GeSi3O8 in P321, ordered P321 structure with 12% unlike-atom pairs by r2SCAN+D3(BJ) (remark: doubtful: it includes the strain energy of another functional's geometry) => E − E(P3 ordering) -5.002 meV/atom
SnGeSi2O8 in P321, ordered P321 structure with 100% unlike-atom pairs by GGA-PBE (remark: doubtful: it includes the strain energy of another functional's geometry) => E − E(P3 ordering) -0.019 meV/atom